First-principles data

| formula | symmetry | theory | elastic shear modulus [GPa] | Young's modulus (Y) [GPa] |
|---|---|---|---|---|
| Ag2InAlTe4 | I-4 | r2SCAN+rVV10 | 15 | 41 |